BaBiO₂I in Cmcm, start: r²SCAN by G₀W₀@r²SCAN -> minimum direct gap from r²SCAN-based G₀W₀ 4.70 eV, direct QP gap minus fundamental QP gap (G_0W_0 from r2SCAN) 0.24 eV
NdNbO₄ in C2/c by HSE06 (remark: 4f levels left out) -> calculated Eg 5.4 eV
SbAsTe in Pc by r²SCAN+D4 -> E_form 0.0 eV atom⁻¹
Ba₂SnWO₆ in Fm-3m by r²SCAN -> mean atomic volume 16 Å³ per atom
YMn₂B₂ in I4/mmm by r²SCAN -> net spin moment 0.0 μ_B/atom
CaMgRhH₅ in P4/nmm by HSE06 -> calculated Eg 1.1 eV
SrSiOS₂ in P2₁2₁2₁ by HSE06 -> calculated Eg 5.0 eV
Fr₂SeBr₆ in Fm-3m by r²SCAN+rVV10 -> ρ 5.29 g cm⁻³, E_hull (compound itself excluded from the hull) -93 meV/atom